| Formula | Space group | System | Functional | Typical Al–Al NN distance [Å] | Typical distance d(Al–Ru) to the closest Ru atom [Å] | Typical Ru–Ru NN distance [Å] |
|---|---|---|---|---|---|---|
| RuAl | Pm-3m | randomly placed Ru atoms on Al sites, 11.8 per 100 lattice sites, or 24% of the Al sites | GGA-PBEsol | 2.91 | 2.54 | 2.57 |